Simulation summary

r2SCAN with half a core hole predicts that an O atom (neighbours Ga at 1.85 Å (which has 4 O), Zn at 1.87 Å (3 O), In at 2.27 Å (6 O), In at 2.39 Å (6 O); 3.02 Å from the defect) at an O vacancy (charge 0; the missing O was bonded to 2 Ga and 1 Zn; nearest metals Ga at 1.6 Å, Ga at 1.6 Å, Zn at 2.0 Å, Zn at 3.8 Å and In at 3.8 Å) in amorphous InGaZnO4 (1 eV broadening, energy scale calibrated to ZnO's measured peak) (remark: not checked against measurements; a learned potential made the glass) has a peak cross-section of the O K-edge absorption (1st of 4 peaks) of 1.08 Mb, a peak cross-section of the O K-edge absorption (2nd of 4 peaks) of 0.98 Mb, a peak cross-section of the O K-edge absorption (3rd of 4 peaks) of 0.43 Mb and a peak cross-section of the O K-edge absorption (4th of 4 peaks) of 0.44 Mb.